β-Si3N4(10-10) with 4.5 NH2 and 4.5 NH per nm², etch step (*N)3Si(OH) + H2O(g) + H2O(g) → (*N)2Si(OH)2 + *NH + H2O(g) (H2O breaking the Si-N back bond, with a second H2O as the proton's relay), 1.32 nm² cell by HSE06-D3(BJ)//r2SCAN+rVV10 with a CCSD(T) cluster correction (remark: not checked against measurements) -> co-adsorption energy of both molecules before reaction (negative if bound) -1.19 eV, reaction energy (from the separated reactants to the separated products) 0.36 eV, reaction energy (from the separated reactants to the adsorbed products, before desorption) 0.07 eV